Computed values

The complex formed by a carbon atom occupying a nitrogen lattice site and a carbon atom occupying a nitrogen lattice site (CN–CN) in 2H-AlN (charge 0, atom: Al with 2 N at 1.85 Å and 2 C at 1.94 to 1.97 Å, 1.9 Å from the defect) was studied in r²SCAN, where its net Bader charge on Al in the ground state equals 2.34 e and its change in Al Bader charge relative to the perfect crystal equals -0.06 e.
A surface Al atom (bonded to 9 Al, and to B of the adsorbate; level with the adsorbate-free surface's top heavy atom; one of 2 alike) beside the adsorbed product of the step BCl3 → BCl2* + Cl* on pristine aluminum (111) substrate (coverage 0.91 × 10¹⁴ cm⁻²) was studied in r²SCAN on r²SCAN+rVV10 geometries (remark: the product may have lower forms), where its net Bader charge of the aluminum atom in the ground state equals 0.55 e and its final-state partial charge on Al from Bader analysis, including the charge of the core hole equals -1.04 e.